formula & system & functional & remark & s-orbital spin population in the atom's PAW sphere [electrons] & p contribution to the atom's net spin in its projector augmented-wave (PAW) sphere [electrons] & atomic d spin population ρ$_{d}$ within the PAW radius [electrons] \\
\hline
glassy InGaZnO$_{4}$ & Zn atom (neighbours O at 1.90, 1.90, 1.97 and 2.12 Å; nearest metal Zn at 2.78 Å; 4.67 Å from the defect) at an O vacancy (charge +1; the missing O was bonded to 2 Ga and 1 Zn; nearest metals Ga at 2.3 Å, Zn at 2.7 Å, Ga at 3.2 Å, Ga at 3.3 Å and Zn at 3.5 Å) & r²SCAN & a learned potential made the glass; this form is never the stable one in HSE06 & -0.003 & -0.002 & 0.009 \\